Simulation summary

Formula, Symmetry, Case, Functional, Lattice parameter a [angstrom], c-axis length [angstrom], Average bond length at the dopant site (4 nearest neighbors) [angstrom], ΔV_atom/V_atom [%]
zinc gallium oxide (ZnGa2O4), I41/amd, "In(Zn) center, on 1 of 4 sublattice sites", DFT (PBEsol), 5.979, 8.455, 2.083, 3.782